Calculated properties

With derived from a calculation of effective masses (r²SCAN on HSE06's structure, without spin-orbit coupling), we obtain for sulvanite copper tantalum telluride an electron Fermi surface complexity factor of 3.4. Calculations on La$_2$YFeN$_4$ in Pmmm with r²SCAN yield a magnetic moment of 0.0 μB/atom. With r²SCAN+rVV10, we obtain for Mo$_2$IrB$_2$ in Immm a formation energy of -0.4 eV/atom. Calculations on ordered K$_{0.5}$Na$_{0.5}$NO$_2$ in Pmm2 with r²SCAN yield a ρ$_{calc}$ of 2.02 g cm⁻³, an E$_{compound}$ − E$_{competing}$ phases of 73 meV per atom and an atomisation energy per atom of 3.76 eV/atom.